With optB86b-vdW, we obtain for the AcBbA BcCaB → AcBbA CaAbC sliding pathway of bilayer α-In2Se3 with its four-coordinate sides face to face (strain: -2% biaxial, stacking order: bottom → top, anions: uppercase) (remark: not checked against measurements; a layer's own planes slip at some shifts, so it may keep its form only by symmetry; sensitive to the choice of valence shells; a change to the β form may be easier than sliding) a sliding barrier of 18.24 meV per unit cell and a sliding barrier per area of 1.339 meV/Å².